First-principles data

| compound | case | theory | remark | ε⊥^S (static, E ⊥ c) | ε∥(0) for E ∥ c at fixed strain |
|---|---|---|---|---|---|
| gallium- and gadolinium-codoped wurtzite AlN, with 8.33% and 8.33% of cation sites occupied, respectively | fully relaxed Al40Ga4Gd4N48 supercell, one special quasi-random structure | LDA | - | 9.11 | 10.65 |
| antimony-doped wurtzite AlN (4.17% of cation sites) | fully relaxed Al46Sb2N48 supercell, one special quasi-random structure | HSE06 | - | 8.36 | 10.60 |
| calcium- and titanium-codoped wurtzite GaN, with 8.33% and 8.33% of cation sites occupied, respectively | (0001)-oriented film at +2% biaxial strain, single Ga40Ca4Ti4N48 special quasirandom structure | LDA | not checked against measurements | 11.64 | 13.78 |
| silicon-doped wurtzite Al0.75Sc0.25N (6.25% of the cation sites) with 2.08% compensating cation vacancies | (0001)-oriented film at +2% biaxial strain, single Al32Sc12Si3N48 special quasirandom structure | r2SCAN+rVV10 | not checked against measurements | 9.59 | 13.52 |